Computed values

r2SCAN+SOC predicts that Caᵢ⁰ in Ba₅Ca (space group P4/mmm, #123) (24-atom supercell) has an average DOS within approximately ±0.4 eV of the Fermi level of 1.436 states/eV per atom.
GGA-PBEsol predicts that Al₃La₂Pd₄Zn (space group C222, #21) has an average DOS within approximately ±0.4 eV of the Fermi level of 0.695 states/eV per atom.
HSE12 gives CoHf₃ (space group Cmcm, #63) an average DOS within approximately ±0.4 eV of the Fermi level of 0.766 states/eV per atom.
LDA predicts that Oᵢ⁰ in Ca₂N (space group R3̄m, #166) (36-atom supercell) has an average DOS within approximately ±0.4 eV of the Fermi level of 0.287 states/eV per atom.
optPBE-vdW gives Li5ZnCu (space group C2) an average DOS within approximately ±0.4 eV of the Fermi level of 0.375 states/eV per atom.
vdW-DF3-opt2 predicts that Ge₄Mo₃Si₂ (space group C2/m, #12) has an average DOS within approximately ±0.4 eV of the Fermi level of 0.207 states/eV per atom.
TM gives Pd_Ni in Ir₃LaNi₂ (space group P6/mmm, #191) (1 out of 12) an average DOS within approximately ±0.4 eV of the Fermi level of 0.920 states/eV per atom.
GGA-PBEsol gives Zn_Mo (site 1 of 2) in MoN (space group P6₃/mmc, #194) (x_Zn = 25%) an average DOS within approximately ±0.4 eV of the Fermi level of 0.261 states/eV per atom.
HSEsol predicts that Fe_Ni⁰ (site 3 of 3) in CoFe₃Ni₃Pt (space group Fmmm, #69) (32-atom supercell) has an average DOS within approximately ±0.4 eV of the Fermi level of 0.292 states/eV per atom, a spin polarisation near the Fermi level of -38.14 %, a net spin magnetic moment per cell of 57.55 μ_B and a max. atomic spin moment m_s of 3.345 μ_B.
r2SCAN+rVV10 predicts that V_Hf⁰ in Ge₂HfNi₃ (space group P6₃/mmc, #194) (36-atom supercell) has an average DOS within approximately ±0.4 eV of the Fermi level of 0.570 states/eV per atom.
GGA-PBEsol gives TaMoGe2Si2 (space group Amm2) an average DOS within approximately ±0.4 eV of the Fermi level of 0.291 states/eV per atom.
r²SCAN predicts that Fe₄Ge₃Mn (space group Im3̄m, #229) has an average DOS within approximately ±0.4 eV of the Fermi level of 0.774 states/eV per atom, a spin polarisation near the Fermi level of -48.33 % and a max. atomic spin moment m_s of 3.062 μ_B.
HSE predicts that Sb substituting for Ir in Ba2IrBiN (space group P4/mmm) (1 in 6) has an average DOS within approximately ±0.4 eV of the Fermi level of 0.280 states/eV per atom.
r²SCAN predicts that Pt substituting for Pd (next to 6 Cu and 6 Pd) in Pd6Ag2Cu3 (space group R-3m) (16.7% Pt) has an average DOS within approximately ±0.4 eV of the Fermi level of 0.679 states/eV per atom.
GGA-PBEsol gives Ta_Sc in AgGaSc (space group P6₃/mmc, #194) (1 out of 12) an average DOS within approximately ±0.4 eV of the Fermi level of 0.586 states/eV per atom.
r2SCAN+SOC gives SnZr₃ (space group Pm3̄m, #221) an average DOS within approximately ±0.4 eV of the Fermi level of 1.118 states/eV per atom.
optB88-vdW predicts that Bi_Te in 1T-NbTe₂ (space group P3̄m1, #164) (x_Bi = 25%) has an average DOS within approximately ±0.4 eV of the Fermi level of 0.665 states/eV per atom.
vdW-DF-C09 gives Ge_Si (site 3 of 3) in Fe₈Mn₃Si₅ (space group Pm3̄m, #221) (x_Ge = 20%) an average DOS within approximately ±0.4 eV of the Fermi level of 0.689 states/eV per atom, a spin polarisation near the Fermi level of 76.94 %, a net spin magnetic moment per cell of 9.005 μ_B and a max. atomic spin moment m_s of 2.446 μ_B.
r²SCAN gives Nb4HgAlC2 (space group Amm2) an average DOS within approximately ±0.4 eV of the Fermi level of 0.403 states/eV per atom.
mTASK gives Ta₄Ti (space group R3̄m, #166) an average DOS within approximately ±0.4 eV of the Fermi level of 1.298 states/eV per atom.
rSCAN predicts that BPd₂ (space group Pnnm, #58) has an average DOS within approximately ±0.4 eV of the Fermi level of 0.260 states/eV per atom.
GGA-PBEsol gives Pt_Ge⁰ (4-fold site) in AlGe₃La₂Pt₄ (space group P4̄m2, #115) (30-atom supercell) an average DOS within approximately ±0.4 eV of the Fermi level of 0.572 states/eV per atom.
r²SCAN gives a neutral B interstitial in MgB (space group R-3m) (52-atom cell) an average DOS within approximately ±0.4 eV of the Fermi level of 0.213 states/eV per atom.
r²SCAN predicts that Bi_Fe (4-fold site) in Fe₃O₄ (space group I4₁/amd, #141) (1 out of 12) has an average DOS within approximately ±0.4 eV of the Fermi level of 0.477 states/eV per atom, a spin polarisation near the Fermi level of -99.76 %, a net spin magnetic moment per cell of 51 μ_B and a max. atomic spin moment m_s of 3.915 μ_B.